DFT results

Within PET-OMat-S (machine-learned potential), NaLiMnBr₄ in No. 82 is found to have a C44 of 3.64 GPa, a highest Γ-point phonon frequency of the simulation cell of 276.9 cm^-1, a Poisson's ratio (Voigt–Reuss–Hill average) of 0.350, an aggregate compressional wave velocity VP of 1.976 km s⁻¹, a polycrystalline shear wave velocity of 0.950 km s⁻¹ and a Debye temperature ΘD from the average sound velocity of 98.13 K.
La₃IrPt₂ in No. 12 was studied in HSE06 hybrid DFT (remark: doubtful: it includes the strain energy of another functional's geometry), where its formation energy equals -1.1 eV atom⁻¹.
Sodium-site lead in NaTl₂MnCl₆ in No. 87 (1 in every 5 substituted) was studied in DFT (PBEsol), where its cell spin magnetic moment equals 21 μB and its largest atomic spin magnetic moment equals 3.744 μB.
Cu₂Al₃ in No. 12 was studied in r2SCAN meta-GGA, where its DOS within ~0.4 eV of EF equals 0.286 states/eV per atom.
the Co₂Ni₂Cu(101̄0) surface in No. 164 (d_slab = 8.5 Å) was studied in DFT-LDA, where its E_vac − EF equals 4.4 eV.
YScTaNbO₈ in No. 3 was studied in r2SCAN meta-GGA, where its harmonic average of the effective mass of holes over crystal directions equals 2.045 mₑ and its mixing energy relative to YScTa₂O₈ and YScNb₂O₈ in the P2 structure equals -0.511 meV/atom.
A neutral Ni vacancy (6-fold site) in CuCo3Ni2S8 in R3m (28-atom cell, from the pure elements) was studied in HSE06 hybrid DFT (remark: doubtful: it includes the strain energy of another functional's geometry), where its defect formation enthalpy ΔHf equals 4.1 eV.
the hafnium oxide(100) surface in No. 31 (d_slab = 8.5 Å) was studied in r2SCAN meta-GGA, where its conduction band minimum below the vacuum level equals 1.9 eV. In the lab, HfO2 (phase not stated) shows an electron affinity of 2.7 eV.
Within HSE06 hybrid DFT, hafnium-site zirconium (site 1 of 2) in Sr₃CaHf₄O₁₂ in No. 6 (1 in every 8 substituted) is found to have a cell parameter a of 5.717 Å, a lattice parameter b of 8.126 Å, a c lattice constant of 5.789 Å, an average distance from the impurity site to the 6 nearest atoms of 2.093 Å and an atomic volume change ΔΩ/Ω0 of 0.125 %.
The (100) surface of Sc5Al3 in I4/mmm (10.9 Å film) was studied in r2SCAN+rVV10, where its E_vac − EF equals 3.6 eV.
Within optB86b-vdW, Sb substituting for Po (site 2 of 2) in Cs3PoSe in P-6 (1 in 6) is found to have a cell spin magnetic moment of 0.998 μB and a largest atomic spin magnetic moment of 0.270 μB.
Within HSE06 hybrid DFT, the Ba₂PtGa(112̄0) surface in No. 160 (d_slab = 6.7 Å) (remark: doubtful: it includes the strain energy of another functional's geometry) is found to have a surface energy γ of 0.5 J/m^2.